Within r²SCAN, Pd₈Cu₂Ge [C2/m, no. 12] is found to have a mean interband ε2 from 800 to 2500 nm of 54.